Calculated properties

formula	space group	case	method	remark	result
Si2CGe	Cm	ε_biaxial = +2%, strain plane (10-10) in the ordered-cell basis	DFT-LDA	-	density of states within about 0.4 eV of the Fermi level 0.231 states/eV per atom
CsCl-type MgAu	-	neutral V_{Mg} defect, calculated in a cell of 32 atoms	GGA-PBE	-	density of states within about 0.4 eV of the Fermi level 0.283 states/eV per atom
TaTiSi4	F222	Nb_{Ti} defect, 1-in-6 replacement	r²SCAN	-	density of states within about 0.4 eV of the Fermi level 0.272 states/eV per atom
PtMg2Li	R-3m	Pd_{Pt} defect, doped with 12.5% palladium and biaxially strained by +2% in the (111) plane	GGA-PBE	-	density of states within about 0.4 eV of the Fermi level 0.360 states/eV per atom
W2Ta2GeSi7	Cm	neutral V_{Si} defect (site 4 of 7), calculated in a cell of 36 atoms	GGA-PBEsol	-	density of states within about 0.4 eV of the Fermi level 0.278 states/eV per atom
GeSi2C2Sn	Cm	-	MS2	-	density of states within about 0.4 eV of the Fermi level 0.158 states/eV per atom
GeSi4C4Sn	P3m1	neutral V_{Si} defect (site 3 of 4), calculated in a cell of 30 atoms	DFT-LDA	-	density of states within about 0.4 eV of the Fermi level 0.198 states/eV per atom
Ta2NbN3	Amm2	-	GGA-PBEsol	-	density of states within about 0.4 eV of the Fermi level 0.082 states/eV per atom
TiNbCN	I-4m2	-	GGA-PBEsol	-	density of states within about 0.4 eV of the Fermi level 0.349 states/eV per atom
NiRuSi4	P4/mmm	Pd_{Ru} defect, 1-in-4 replacement	vdW-DF-cx	-	density of states within about 0.4 eV of the Fermi level 0.282 states/eV per atom
Si7C	P3m1	-	GFN1-xTB (tight binding)	-	density of states within about 0.4 eV of the Fermi level 0.097 states/eV per atom; energy of mixing from C and Si in the P63/mmc structure 188.4 meV/atom
NbVC	P3m1	-	r²SCAN	doubtful: the average over energy may be far from the value at the Fermi level itself, and can even change the other way	density of states within about 0.4 eV of the Fermi level 0.506 states/eV per atom
TiMoC	P3m1	S substituting for C, 1 in 9	GGA-PBE	-	density of states within about 0.4 eV of the Fermi level 0.591 states/eV per atom
SnGe	R-3m	-	GGA-PBEsol	-	density of states within about 0.4 eV of the Fermi level 0.077 states/eV per atom
FeHfGe	P-62m	-	GGA-PBE	-	density of states within about 0.4 eV of the Fermi level 0.676 states/eV per atom
AlW4Nb2Ta	P4/mmm	-	GGA-PBE	-	density of states within about 0.4 eV of the Fermi level 0.869 states/eV per atom
PbSnSi4C3Ge3	Cm	-	GGA-PBEsol	-	density of states within about 0.4 eV of the Fermi level 0.256 states/eV per atom
MnFe2Pd4Ni5	Pmm2	Co substituting for Ni (next to 4 Fe, 4 Ni and 4 Pd), 20% Co	GGA-PBEsol	-	density of states within about 0.4 eV of the Fermi level 0.832 states/eV per atom; spin polarisation near the Fermi level -40.76 %; net spin moment of the cell 15.18 μB; largest spin moment on one atom 3.418 μB
NbRuSr2O6	I4/m	neutral Nb_{Sr} defect, calculated in a cell of 30 atoms	GGA-PBE	-	density of states within about 0.4 eV of the Fermi level 0.224 states/eV per atom; net spin moment of the cell 0.000 μB; largest spin moment on one atom 0.000 μB
Zr2Al4C5	R-3m	Sn_{Al} defect (site 2 of 2), x_Sn = 8.33%	GGA-PBEsol	-	density of states within about 0.4 eV of the Fermi level 0.148 states/eV per atom
BaAl4	I4/mmm	neutral Al vacancy (5-fold site), 45-atom cell	PBE+D3(BJ)	-	density of states within about 0.4 eV of the Fermi level 0.311 states/eV per atom
Li2VCoP2	P-4m2	-	revPBE	-	density of states within about 0.4 eV of the Fermi level 0.632 states/eV per atom; spin polarisation near the Fermi level 6.46 %; largest spin moment on one atom 0.708 μB
orthorhombic RuB2	-	Au_{Ru} defect, 1-in-8 replacement	GGA-PBEsol	-	density of states within about 0.4 eV of the Fermi level 0.354 states/eV per atom
δ-Pd2Al3	P-3m1	Ga substituting for Al (6-fold site), 1 in 18	GGA-PBE	-	density of states within about 0.4 eV of the Fermi level 0.246 states/eV per atom
Ti5CN4	C2/m	neutral C_{N} defect (site 2 of 2), calculated in a cell of 30 atoms	r²SCAN	-	density of states within about 0.4 eV of the Fermi level 0.343 states/eV per atom
SrIrO3	Cmcm	neutral O vacancy (4-fold site), 30-atom cell	GGA-PBE	-	density of states within about 0.4 eV of the Fermi level 0.512 states/eV per atom
MoZrS4	P-6m2	-	r²SCAN+D3(BJ)	-	density of states within about 0.4 eV of the Fermi level 0.153 states/eV per atom
TiSnSe4	P-3m1	-	r²SCAN+rVV10	-	density of states within about 0.4 eV of the Fermi level 0.163 states/eV per atom
Au3Pt3Mo2	P4mm	-	r²SCAN	-	density of states within about 0.4 eV of the Fermi level 1.473 states/eV per atom
InGa2SbBi2	P3m1	neutral Sb vacancy, 24-atom cell	r²SCAN	-	density of states within about 0.4 eV of the Fermi level 0.217 states/eV per atom
Ir3Al	Pm-3m	-	GGA-PBEsol	-	density of states within about 0.4 eV of the Fermi level 0.915 states/eV per atom
W2C	P-31m	B substituting for C (site 1 of 2), 1 in 9	GGA-PBE	-	density of states within about 0.4 eV of the Fermi level 0.537 states/eV per atom